Computed values

Mn2CoNi [P2/m]
functional: GGA-PBEsol
average nearest-neighbor distance at the 12-coordinate Mn site: 2.432 Å

cubic BaSrHf2O6 [Fm-3m]
functional: PET-OMat-S (machine-learned potential)
bulk modulus B: 160 GPa

orthorhombic Ti3MoAl8 [Imm2], biaxial ε_∥ = -1.5%, (001) plane
functional: GGA-PBEsol
maximum first-shell Ti–neighbour separation r_max: 3.082 Å
perpendicular strain ε_⊥ along the (001) normal: 1.137 %

trigonal MgZnO2 [P3m1], biaxial ε_∥ = +0.5%, (0001) plane
functional: r²SCAN
calculated band gap E_g: 2.41 eV
observed: Mg0.5Zn0.5O (alloy): band gap 4.5 eV (film)